[r2SCAN+SOC] SnGe in P63/mmc, (10-11) surface, 10.9 Å film, hydrogen-capped: theoretical band gap = 0.75 eV
[HSEsol] MgRhIn₂ (001) surface in Cmcm, No. 63, 16.8 Å film: theoretical band gap = 0.00 eV
[TASK] Nb₈Fe in Fmmm, No. 69: theoretical band gap = 0.00 eV
[HSE06] Zr₂Ru₃PdSi₃ (110) surface in Amm2, No. 38, 7.1 Å film: theoretical band gap = 0.00 eV